B2 RhAl, Mn dopant on an Al site (MnAl), on 1 of 16 sublattice sites
functional: GGA-PBE
substitution energy: 1.26 eV

CuSn$_3$O$_4$ [P4mm], Ga dopant on a Cu site (GaCu), on 1 of 4 sublattice sites
functional: SevenNet-l3i5 (machine-learned potential)
remark: doubtful: it includes the strain energy of another functional's geometry
substitution energy: -1.48 eV

trigonal W2SSeTe2 [P3m1], antimony substitutional on tellurium (Sb_Te) (site 1 of 2), substitution level 1/8
functional: LAK
remark: doubtful: it includes the strain energy of another functional's geometry
substitution energy: 0.95 eV

Hf4Se3Te5 [P3m1], I substituting for Te (site 1 of 5), 1 in 15
functional: PBE+D3(BJ)
substitution energy: -0.46 eV